Calculated properties

Calculations on an O atom (neighbours Zn at 1.95 Å (which has 4 O), Zn at 1.96 Å (4 O), Zn at 2.01 Å (4 O), In at 2.28 Å (7 O)) in amorphous In-Zn-O with In:Zn = 1:2 (pristine structure from quench run 3, 1 eV line broadening, absolute energy scale set by the measured peak of ZnO) with r2SCAN with a full core hole (remark: such values missed their lab check; a learned potential made the glass) yield an onset of the O K-edge absorption (where the cross-section reaches 0.25 Mb) of 531.75 eV, a centroid of the O K-edge absorption (over 528 to 548 eV) of 538.50 eV, a peak energy of the O K-edge absorption (1st of 3 peaks) of 534.0 eV, a peak energy of the O K-edge absorption (2nd of 3 peaks) of 538.1 eV and a peak energy of the O K-edge absorption (3rd of 3 peaks) of 543.7 eV.
With r2SCAN, we obtain for an In atom (bonded to 5 O; 3.22 Å from the defect) at interstitial H (charge +1; as a hydroxyl; nearest metals Ga at 2.3 Å, Ga at 2.6 Å, In at 2.6 Å, In at 3.0 Å and Ga at 3.0 Å) in amorphous In-Ga-Zn oxide (In:Ga:Zn = 2:3:1) (remark: such values missed their lab check, which had only other elements; a learned potential made the glass) a quadrupole coupling C_Q of ¹¹⁵In of 167 MHz and a field-gradient asymmetry η of 0.87.
With r2SCAN, we obtain for In interstitial in a-Pd80Si20 (relaxed from the largest voids, site-averaged) (remark: this method missed its lab check; a learned potential made the glass; single hops understate the barrier to diffusion) a barrier of the easiest single hop of 0.93 eV.
Calculations on NH3* dissociation to NH2* and H* on Rh(111) with 1.9 preadsorbed methylcyclopentadienyl groups per nm² (surface cell area 1.57 nm²) with RPBE//rev-vdW-DF2 yield an activation barrier from the adsorbed reactant of 1.23 eV, a reverse activation barrier from the separately adsorbed products of 1.07 eV and an energy of the transition state relative to the gas-phase reactant of 1.03 eV.
With ωB97M-V/SMD//B3LYP-D4, we obtain for the aqueous cleavage of the Ti-N bond of Ti(NH2)3-NHTi(NH2)3 (a cluster model of a nitrogen-rich nitride of Ti) by water (hydrolytic cleavage in neat water with 3 additional explicit waters) (remark: this method missed its lab check; the change with temperature is unreliable; the metal has fewer neighbors than in many solids, so may react far more easily than its film; the metal may hold too few waters; ωB97M-V's barriers on metals are below measured ones; forms with a further bridge, which can be much lower, were left out) a Gibbs energy barrier at 80 °C (largest rise from the reactants or any minimum reached first) of 30.2 kJ/mol, a log10 of the Eyring rate per bond in s⁻¹ (80 °C, in pure water) of 8.4 and a Gibbs energy barrier at 160 °C (largest rise from the reactants or any minimum reached first) of 30.9 kJ/mol.
Calculations on the first transition state for breaking the Si-N bond of the cluster Si(NH2)2(OH)-NHSiH3 (modelling silicon nitride) by water in aqueous solution (no further explicit waters, etchant at 1 mol/L, associative path; at this point: Si-O forms and H transfer) with B3LYP-D4/C-PCM yield a Si-N distance (bond to the leaving group) of 1.707 Å, a magnitude of the imaginary frequency of 246 cm-1, a Si-O distance (forming bond) of 2.543 Å and an angle between the forming bond and the bond to the leaving group of 92 degrees.
Calculations on surface dissociation of OH* to H* + O* on Ir(211) precovered by oxygen (9.1 atoms nm⁻²) (surface cell area 1.09 nm²) with RPBE//rev-vdW-DF2 (remark: not checked against measurements; the layer rearranges into a higher form than its reference, and a lower one may exist; the layer rearranges into a lower form than its reference; the layer has a lower arrangement that the search missed; the search may have missed a lower arrangement of the layer) yield a reaction energy (each species adsorbed separately) of 0.78 eV.
Calculations on the removal of one surface atom as TaCl5(g) on rearranged OH-terminated amorphous Ta2O5 after adsorption of 6.3 HCl/nm² (1.27 nm² surface cell) with HSE06//r2SCAN+rVV10 (remark: not checked against measurements; a rebuilt layer, which a real surface needn't reach; an upper bound; one patch of a glass that a learned potential made; the starting surface has a lower form) yield a removal energy (at the easiest site found, with any ligands taken from the surface) of 2.48 eV.
With HISS + one-dimensional multiphonon theory with HSE06 coupling, we obtain for cobalt incorporated on the titanium sublattice (Co_Ti) in rutile TiO2 (overall spin moment 4 μB when the defect charge is -1, 3 μB when it is -2) (remark: the spin is unsure; depends on the cell's size; the host also self-traps holes; other routes probably dominate; depends on where the coupling is taken; such values missed their lab check badly, and real capture can be far faster) a direct multiphonon capture cross-section at 300 K (hole capture at charge -2) of 8.9e-20 cm².
Calculations on a Zn atom (bonded to 4 O; 3.95 Å from the defect) at an O vacancy (charge 0; the missing O was bonded to 1 In and 3 Zn; nearest metals Zn at 1.3 Å, Zn at 1.5 Å, Zn at 2.1 Å, In at 2.6 Å and In at 3.4 Å) in amorphous In-Zn-O with In:Zn = 1:5 with r2SCAN (remark: not checked against measurements; a learned potential made the glass; includes a lasting rearrangement of the glass; with the core hole its sign may differ) yield an initial-state Zn 1s binding-energy shift (relative to its element's mean in the defect-free film) of 0.12 eV and an initial-state Zn 1s binding-energy shift (relative to the same atom without the defect) of 0.23 eV.
With r2SCAN+rVV10, we obtain for the reaction H2(g) + CH3* → H* + CH4(g) (exchange with a surface group; the molecule's H atom bonds to the surface group's C atom, and the rest of the molecule stays on the surface) at a surface Al atom on otherwise unpassivated AlAs(110) surface (H* on an As next to the site, 1.36 nm² cell) a zero-point correction to the activation barrier (from the adsorbed state) of 0.00 eV, a zero-point correction to the transition-state energy (relative to the separated reactants) of 0.08 eV, a zero-point correction to the adsorption energy before reaction of 0.07 eV and a zero-point correction to the reaction energy (from the separated reactants to the separated products) of 0.16 eV.
With HSE06, we obtain for nickel at an interstitial site (Ni_i) in rutile MgF2 [P4_2/mnm, #136] (remark: a lower state may be missing; this method missed its lab check) a highest stable charge of 2 e and a lowest stable charge of -1 e.
Calculations on ZnO (space group P63mc) doped with 1.2×10²¹ cm⁻³ Bi (2.78% of the Zn sublattice) (regularly spaced neutral dopants, constrained to the pristine r2SCAN cell, no SO coupling) with TASK on r2SCAN geometries (remark: the same calculation in HSE06 missed its lab check) yield a Fermi level above the valence band edge of 3.195 eV, a rise of the absorption edge of 1.269 eV, an optical effective mass of the electrons of 0.515 m_e and a unscreened plasma energy of 1.77 eV.
Calculations on a carbon–yttrium defect pair (C_O–Y_Hf) in monoclinic HfO2 (charge +2, spin 1/2, on the O site with 3 Hf at a mean 2.08 Å, about C1 symmetry, nucleus: O with 1 C at 1.41 Å and 3 Hf at 2.22 to 2.52 Å, 1.41 Å from the atom with the most spin) with DD-PBE0 on HSE06 geometries yield an isotropic ¹⁷O hyperfine coupling a of -8.83 MHz, an axial ¹⁷O hyperfine coupling b (A∥ = a + 2b) of -14.3 MHz, a quadrupole coupling eQVzz/h of ¹⁷O of -7.69 MHz and a net spin on the atom (in its Voronoi cell) of 0.088 electrons.
Calculations on vanadium incorporated on the aluminum sublattice in monoclinic ordered Sc0.125Al0.875N [Cm, #8] (atomically ordered alloy, substitution at the 2a Wyckoff site, 4 neighbouring N atoms, average site–N distance 1.91 Å) with HSE06 (remark: a charge may not be stable; this method missed its lab check) yield a lowest stable charge of -2 e.
With transition-state theory with Eckart tunneling on r2SCAN-D4//ωB97X-D3(BJ), we obtain for the gas-phase protolysis Rh(MeCp)(chd) + HBr → Rh(chd)Br + MeCpH (MeCpH: 1-methylcyclopentadiene, chd: 1,3-cyclohexadiene) (remark: the same calculation in ωB97M-V missed its lab check on rates; a lower saddle may exist) a log10 of the rate constant in cm³ molecule⁻¹ s⁻¹ (100 °C, high-pressure limit) of -20.2, a log10 of the rate constant in cm³ molecule⁻¹ s⁻¹ (200 °C, high-pressure limit) of -18.9, a log10 of the rate constant in cm³ molecule⁻¹ s⁻¹ (300 °C, high-pressure limit) of -18.0 and a log10 of the rate constant in cm³ molecule⁻¹ s⁻¹ (400 °C, high-pressure limit) of -17.4.